Simulation summary

[rev-vdW-DF2] SnGe₃SSe₃ (Pm), [010] axis strained uniaxially by +3.6% (remark: doubtful): lattice constant c = 11.07 Å
[PET-OMat-S (machine-learned potential)] La₂YLuO₆ (Pm), ε_biax = +0.8% in the (100) plane: volume = 15 Å³ per atom